DFT results

| compound | system | functional | remark | result |
|---|---|---|---|---|
| Ga vacancy near the GaN(0001)/HfO₂ interface | 4.2 Å into the GaN from interface 2, the N face, (000-1), of GaN against HfO2, at a site bonded to 4 N, Fermi level at the VBM of GaN, against α-Ga | HISS | one site in one model; the defect moves or rebonds away from this site; includes a wider rearrangement of the stack; a hybrid's energy for a metal is a doubtful reference; not checked against measurements | defect formation energy E_f for q = +3 3.07 eV |
| GaAs | Va_As-Zn_Ga complex, charge +1, spin 1/2, about Cs symmetry, nucleus: Zn with 3 As at 2.39 Å, part of the defect, 4.26 Å from the atom with the most spin | PBEsol on HSE06 geometries | this charge is never the stable one; the isotropic part lacks core polarization | ⁶⁷Zn isotropic hyperfine interaction A_iso 1.65 MHz; ⁶⁷Zn anisotropic hyperfine constant b (A∥ = a + 2b) 1.26 MHz |